Computed values

DFT (r2SCAN) run on KFeTi2O6 [P4/mmm] finished: average volume per atom = 11.2 Å3/atom
DFT (PBEsol) run on HfZr2O6 [C2, No. 5], +1.2% uniaxial strain parallel to [100] finished: CBM effective mass = 0.64 m_e